## OsAsP [P2<sub>1</sub>2<sub>1</sub>2, No. 18], 2/2 superlattice
PBEsol results
volume: 15.8 Å³/atom

## ordered In<sub>0.5</sub>Al<sub>0.5</sub>N [P3m1, No. 156]
PET-OMAD-S (machine-learned potential) results
volume: 12.9 Å³/atom

## half-Heusler TiNiGe [F-43m, No. 216]
PBEsol results
volume: 14.6 Å³/atom

## Zr<sub>2</sub>PdPtSi<sub>4</sub> [Pm, No. 6], 2/2 superlattice
PET-OMAD-S (machine-learned potential) results
volume: 15.4 Å³/atom

## WMoSe2S2 [P3m1], 4 + 4 superlattice
SevenNet-0+D3(BJ) (machine-learned potential) results
volume: 18.7 Å³/atom

## RbNaLi<sub>2</sub>Se<sub>4</sub> [P-3m1, No. 164], 2/2 superlattice
PET-OMAD-S+D3(BJ) (machine-learned potential) results
volume: 23.4 Å³/atom

## Be<sub>8</sub>Cu<sub>2</sub>MgCd [P-4m2, No. 115], 1/1 superlattice
PBE results
volume: 10.4 Å³/atom

## BaPtAs [P6<sub>3</sub>/mmc, No. 194]
LDA results
volume: 25.0 Å³/atom

## Sc<sub>2</sub>TaVAl<sub>2</sub>As<sub>2</sub> [Pm, No. 6], 2/2 superlattice
PBEsol results
volume: 16.7 Å³/atom

## Sc2PBi [R-3m]
PET-OMat-S (machine-learned potential) results
volume: 22.6 Å³/atom

## ordered Si<sub>0.5</sub>Ge<sub>0.5</sub> [Pmma, No. 51], 4/4 superlattice
GFN1-xTB (tight binding) results
volume: 23.0 Å³/atom

## NbCr2RuN2 [P4mm]
PBE results
volume: 11.0 Å³/atom